r²SCAN with half a core hole run on amorphous phase of InGaZnO₄ (3 K/ps quench), O atom (neighbours Zn at 1.95 Å (which has 4 O), In at 2.01 Å (4 O), In at 2.09 Å (5 O)), no defects, quench #2, broadening = 1 eV, energy calibrated to expt. ZnO peak (remark: such values missed their lab check; a learned potential made the glass) finished: photon energy at which the O K-edge absorption cross section first reaches 0.25 Mb = 531.06 eV, center of mass of the O K-edge XAS spectrum between 528 and 548 eV = 538.33 eV, O K-edge XAS peak position (1st of 3 peaks) = 532.9 eV, energy position of oxygen K-edge XANES peak 2 of 3 = 535.3 eV, energy position of peak 3 of 3 in the O K-edge absorption spectrum = 539.0 eV